Computed values

A Si atom occupying a N lattice site in YCN2F in P21/m (site 2e at 0.56 0.25 0.78, in equilibrium with the phases into which the crystal would decompose) was studied in r²SCAN with HSE06 band edges (remark: further charges may be stable), where its formation energy ΔEf with the Fermi level at the center of the bandgap equals 7.32 eV.

Within r²SCAN with HSE06 band edges, interstitial S in VCu2RbS4 in Ama2 (in the growth that favours it most) is found to have a formation energy ΔEf with the Fermi level at the center of the bandgap of 0.90 eV.

Within r²SCAN with HSE06 band edges, a Li atom occupying a Be lattice site in BeMgS2 in I-42d (in the growth that favours it most) (remark: further charges may be stable) is found to have a formation energy ΔEf with the Fermi level at the center of the bandgap of 0.15 eV.

Within r²SCAN with HSE06 band edges, a Na atom occupying a Cs lattice site in β-cesium sulfate (site 4c at 0.01 0.25 0.2, in the growth that favours it most) is found to have a formation energy ΔEf with the Fermi level at the center of the bandgap of 0.54 eV.

Within r²SCAN with HSE06 band edges, a vacancy on the Ba sublattice in 9R-barium metasilicate (site 6c at 0 0 0.21, in the growth that favours it most) is found to have a formation energy ΔEf with the Fermi level at the center of the bandgap of 0.05 eV.

An O atom occupying an As lattice site in luzonite-type In0.25Ga0.75As (in the growth that favours it most) was studied in r²SCAN+rVV10 with HSE06 band edges, where its formation energy ΔEf with the Fermi level at the center of the bandgap equals 1.97 eV.

Within r²SCAN with HSE06 band edges, a Mg atom occupying an Y lattice site in BiY3O3 in C2/m (site 4i at 0.13 0 0.9, in the growth that favours it most) (remark: further charges may be stable) is found to have a formation energy ΔEf with the Fermi level at the center of the bandgap of 0.13 eV.

Within r²SCAN+rVV10 with HSE06 band edges, a vacancy on the Se sublattice in gamma-Sr2GeSe4 (site 8c at 0.06 0.28 0.14, in the growth that favours it most) (remark: further charges may be stable) is found to have a formation energy ΔEf with the Fermi level at the center of the bandgap of 1.58 eV.

A F atom occupying an O lattice site in tetragonal MoZnSr2O6 (site 8h at 0.22 0.3 0, in the growth that favours it most) was studied in r²SCAN with HSE06 band edges (remark: further charges may be stable), where its formation energy ΔEf with the Fermi level at the center of the bandgap equals -0.65 eV.

Within r²SCAN with HSE06 band edges, P on a lattice site in silicon (in the growth that favours it most) (remark: further charges may be stable) is found to have a formation energy ΔEf with the Fermi level at the center of the bandgap of 0.27 eV.

A Ca antisite on the Mg site in Bi2Mg2Ca in P-3m1 (in the growth that favours it most) was studied in r²SCAN+rVV10 with HSE06 band edges, where its formation energy ΔEf with the Fermi level at the center of the bandgap equals 0.43 eV.

Interstitial H in CuPt-ordered InGaP2 in R3m (in the growth that favours it most) was studied in r²SCAN with HSE06 band edges, where its formation energy ΔEf with the Fermi level at the center of the bandgap equals 1.64 eV.